Computed values

matlockite-type PbFBr by DFT (PBEsol) -> calculated E<sub>g</sub> (direct) 2.466 eV
LuTaO4 [P21/c] by HSE06@PBE -> calculated E<sub>g</sub> (direct) 5.781 eV